{"formula": "Y2Fe3Si", "sg": "P6_3/mmc, No. 194", "xc": "r2SCAN with spin–orbit coupling", "iron orbital moment m_orb for S ∥ c [Bohr magnetons]": 0.055, "m_orb(Fe) for M ∥ a [Bohr magnetons]": 0.047}